DFT results

| crystal | symmetry | case | method | remark | result |
|---|---|---|---|---|---|
| vanadium nickel silicide V2NiSi2 | C2/m, No. 12 | substitutional copper on the nickel site (Cu_Ni), 1 in every 6 substituted | optB86b-vdW | - | density of states within about 0.4 eV of the Fermi level 0.679 states/eV per atom |
| Ti3Co4Al intermetallic | Fmmm, No. 69 | - | DFT (r2SCAN) | - | density of states within about 0.4 eV of the Fermi level 0.418 states/eV per atom; spin polarisation near the Fermi level 86.08 %; largest spin moment on one atom 1.202 μB |
| CsCl-type iron monoaluminide | - | substitutional osmium on the iron site (Os_Fe), 1 in every 16 substituted | DFT (r2SCAN) | doubtful | density of states within about 0.4 eV of the Fermi level 0.775 states/eV per atom; spin polarisation near the Fermi level -63.11 %; net spin moment of the cell 17.11 μB; largest spin moment on one atom 2.018 μB |
| V8AlGe2 | C2/m | - | WC | - | density of states within about 0.4 eV of the Fermi level 0.839 states/eV per atom |
| scandium zirconium cobalt silicide ScZrCoSi2 | C2/m, No. 12 | neutral cobalt-on-zirconium antisite defect (Co_Zr), periodic cell with 30 atoms | DFT (r2SCAN) | - | density of states within about 0.4 eV of the Fermi level 0.513 states/eV per atom; spin polarisation near the Fermi level 6.45 %; net spin moment of the cell 5.713 μB; largest spin moment on one atom 1.815 μB |
| ruthenium(III) bromide | P63/mcm, No. 193 | neutral bromine vacancy defect (Vac_Br), periodic cell with 24 atoms | BEEF-vdW | - | density of states within about 0.4 eV of the Fermi level 0.795 states/eV per atom |
| ZrAgCu intermetallic | P-6m2, No. 187 | substitutional hafnium on the zirconium site (Hf_Zr), 1 in every 12 substituted | DFT (r2SCAN) | - | density of states within about 0.4 eV of the Fermi level 0.618 states/eV per atom |
| Zr3Ir4 | R-3 | - | DFT (PBEsol) | - | density of states within about 0.4 eV of the Fermi level 0.598 states/eV per atom |
| silver rhodium chloride Ag2RhCl6 | R-3, No. 148 | - | r²SCAN+rVV10 | - | density of states within about 0.4 eV of the Fermi level 0.882 states/eV per atom |
| sodium cadmium germanide Na6CdGe2 | C2/m, No. 12 | neutral sodium-on-cadmium antisite defect (Na_Cd), periodic cell with 36 atoms | r²SCAN+SOC | doubtful | density of states within about 0.4 eV of the Fermi level 0.260 states/eV per atom |
| Ge1 Sc2 Se4 | R3m, No. 160 | substitutional bromine on the selenium site (Br_Se) (site 1 of 4), 1 in every 16 substituted | rVV10 | - | density of states within about 0.4 eV of the Fermi level 0.234 states/eV per atom |
| Pt2 S2 Se4 Sn1 | P3m1, No. 156 | neutral selenium vacancy defect (Vac_Se) (site 4 of 4), periodic cell with 36 atoms | rVV10 | - | density of states within about 0.4 eV of the Fermi level 0.241 states/eV per atom |
| Mg4In3 intermetallic | P63/m, No. 176 | substitutional lead on the magnesium site (Pb_Mg) (next to 9 In and 3 Mg), 1 in every 16 substituted | rev-vdW-DF2 | - | density of states within about 0.4 eV of the Fermi level 0.428 states/eV per atom |
| Si4CSn2Ge | P-4m2 | - | DFT (r2SCAN) | - | density of states within about 0.4 eV of the Fermi level 0.205 states/eV per atom; energy of mixing from Si4CGe3 and Si4CSn3 in the P-4m2 structure 29.96 meV/atom |
| Ti3Ni4 intermetallic | R-3, No. 148 | - | r²SCAN+rVV10 | - | density of states within about 0.4 eV of the Fermi level 0.777 states/eV per atom |
| Rh2CuAl8 intermetallic | C2/m, No. 12 | substitutional silicon on the aluminum site (Si_Al) (13-fold site), 1 in every 24 substituted | r²SCAN+SOC | - | density of states within about 0.4 eV of the Fermi level 0.250 states/eV per atom |
| Mg14NiSn intermetallic | P-6m2, No. 187 | neutral magnesium vacancy defect (Vac_Mg) (next to 10 Mg and 2 Sn), periodic cell with 32 atoms | rMS-RPBEl | - | density of states within about 0.4 eV of the Fermi level 0.387 states/eV per atom |
| D019 Ti3Sn | P63/mmc, No. 194 | substitutional lead on the tin site (Pb_Sn), 16.7% Pb substitution | DFT (PBEsol) | - | density of states within about 0.4 eV of the Fermi level 1.222 states/eV per atom |
| Fe5Co2Ni intermetallic | I4/mmm, No. 139 | - | OFR2 | - | density of states within about 0.4 eV of the Fermi level 0.748 states/eV per atom; spin polarisation near the Fermi level -56.44 %; largest spin moment on one atom 2.748 μB |
| barium lanthanum zinc silicide BaLaZn2Si2 | P-3m1, No. 164 | substitutional rubidium on the barium site (Rb_Ba), 11.1% Rb substitution | DFT (r2SCAN) | - | density of states within about 0.4 eV of the Fermi level 0.423 states/eV per atom |
| Y6GaTe5 | C2/m | La substituting for Y (site 1 of 2), 1 in 18 | DFT (r2SCAN) | - | density of states within about 0.4 eV of the Fermi level 0.420 states/eV per atom |
| niobium gallium carbide | R3m, No. 160 | neutral gallium vacancy defect (Vac_Ga), periodic cell with 28 atoms | DFT (r2SCAN) | - | density of states within about 0.4 eV of the Fermi level 0.419 states/eV per atom |
| beta-molybdenum digermanide | - | substitutional lead on the molybdenum site (Pb_Mo), 6.25% Pb substitution | DFT (r2SCAN) | - | density of states within about 0.4 eV of the Fermi level 0.287 states/eV per atom |
| Al | I4/mmm | In substituting for Al, 1 in 36 | DFT (LDA) | - | density of states within about 0.4 eV of the Fermi level 0.385 states/eV per atom |